Simulation summary

rVV10 predicts that a 2D sheet of rhombohedral Ta₂Cr₂O₁₁ (R3̄m, No. 166) (number of layers: 1) has an IP of 8.5 eV.
r2SCAN gives the (11-20) surface of SrHgPb (P63mc) (5.0 Å film) an IP of 3.4 eV.
optB86b-vdW predicts that a 2D sheet of ordered SnS₀.₂₅Se₁.₇₅ (remark: doubtful) has an IP of 6.2 eV.
r2SCAN gives a 2D sheet of orthorhombic PdS₂ (number of layers: 1) an IP of 5.7 eV.